Si–Si bond rupture in aqueous medium with HF as the etching species (silicon represented by the cluster Si(SiH3)F2–SiH3) (6 further explicit waters, etchant at 1 mol/L, associative path) was studied in LC-ωPBE-D3(BJ)/SMD//B3LYP-D4 (remark: this method missed its lab check; B3LYP-D4 and ωB97M-V disagree, so the saddle may be misplaced), where its ΔG‡ at 25 °C (maximum rise in G from the reactants or any prior minimum) equals 97.8 kJ/mol and its log₁₀(k_TST/s⁻¹) per bond (25 °C, [etchant] = 1 M) equals -4.3. Within ωB97M-V/SMD//B3LYP-D4, the Ta–O bond-breaking step in the wet etching of Ta2O5 (modeled by the TaO(OH)2-OTaO(OH)2 cluster) by aqueous HO2⁻ with retention of the etchant's O–O bond (3 further explicit waters, etchant at 1 mol/L, a path on which the metal first binds the new group) (remark: this method missed its lab check; rough, as its top isn't a saddle; the metal has fewer neighbors than in many solids, so may react far more easily than its film; the metal may hold too few waters; ωB97M-V's barriers on metals are below measured ones; forms with a further bridge, which can be much lower, were left out) is found to have a Gibbs free energy barrier at 25 °C (largest rise from the reactants or any preceding minimum, including off-path minima) of 65.4 kJ/mol and a log₁₀(k_TST/s⁻¹) per bond (25 °C, [etchant] = 1 M) of 1.3. Within PBE0-D3(BJ)/SMD//B3LYP-D4, the aqueous oxidation of the Si-H bond of Si(AsH2)(SiH3)(OH)-H (a cluster model of silicon with arsenic) by HO2⁻ (3 further explicit waters, etchant at 1 mol/L, multistep oxidation) (remark: this method missed its lab check) is found to have a ΔG‡ at 25 °C (maximum rise in G from the reactants or any prior minimum) of 64.0 kJ/mol and a log₁₀(k_TST/s⁻¹) per bond (25 °C, [etchant] = 1 M) of 1.6. Within PBE0-D3(BJ)/SMD//B3LYP-D4, Si cluster model Si(SiH3)(OH)2-H undergoing Si-H oxidation by peroxyacetic acid in water (3 further explicit waters, etchant at 1 mol/L, an alternative to the lowest path found, one-step oxidation) (remark: this method missed its lab check) is found to have a ΔG‡ at 25 °C (maximum rise in G from the reactants or any prior minimum) of 92.6 kJ/mol.